Q: What does PBE give for HfTiSi8C10 in Cm?
A: The heat of formation is -0.17 eV/atom.

Q: What does PW91 give for Na4TiSnO6 in C2 (remark: doubtful: it includes the strain energy of another functional's geometry)?
A: The heat of formation is -2.12 eV/atom.